First-principles data

Q: What does r2SCAN give for LaPt5 (P6/mmm)?
A: The formation enthalpy is -0.84 eV/atom.